Simulation summary

1. I41/amd HfSiO4(100) on F-43m InP(110): r2SCAN+rVV10 work of separation W$_{sep}$ 0.944 J/m2, minimum atom–atom distance between film and substrate 2.24 angstrom, interfacial dipole energy 0.265 eV
2. Fm-3m CdF2(110) on F-43m AlP(110): r2SCAN+rVV10 work of separation W$_{sep}$ 2.07 J/m2, minimum atom–atom distance between film and substrate 1.75 angstrom, interfacial dipole energy -0.922 eV
3. I4/mmm ZrH2(112) on P63mc AlN(11-20): r2SCAN+rVV10 (remark: this method failed a lab check: work of separation) work of separation W$_{sep}$ 1.51 J/m2
4. SrS(100) grown on RbSmS$_{2}$(0001): r2SCAN+rVV10 work of separation W$_{sep}$ 0.166 J/m2, minimum atom–atom distance between film and substrate 3.47 angstrom, interfacial dipole energy 0.163 eV
5. SnS$_{2}$(0001) grown on In$_{4}$Sn$_{3}$O$_{12}$(01$\bar{1}$): r2SCAN+rVV10 work of separation W$_{sep}$ 0.456 J/m2, minimum atom–atom distance between film and substrate 3.02 angstrom, interfacial dipole energy -0.543 eV
6. Pm-3m TaIr3(110) on F-43m BeTe(110): r2SCAN+rVV10 (remark: this method failed a lab check: work of separation) work of separation W$_{sep}$ 2.64 J/m2
7. cubic CdSe(100) grown on PbS(100), fit 2: r2SCAN+rVV10 work of separation W$_{sep}$ 0.605 J/m2, minimum atom–atom distance between film and substrate 2.62 angstrom, interfacial dipole energy 0.608 eV
8. CaI$_{2}$(0001) grown on BaMg$_{2}$P$_{2}$(0001): r2SCAN+rVV10 work of separation W$_{sep}$ 0.259 J/m2, minimum atom–atom distance between film and substrate 3.21 angstrom, interfacial dipole energy -0.703 eV